DFT results

At the HSE level, neutral gallium on the boron site (GaB) in Ga<sub>4</sub>BAs<sub>5</sub> in R3m, no. 160 (cell size N<sub>atoms</sub> = 70) shows a calculated widest gap near the Fermi level of 0.793 eV and a calculated gap between filled and empty levels of 0.793 eV.
According to r²SCAN+SOC, Zr<sub>8</sub>Zn<sub>7</sub>Cu in Cmmm, no. 65 (middle pair) (remark: doubtful) has an interaction energy of the pair (negative for attraction) of 0.085 eV.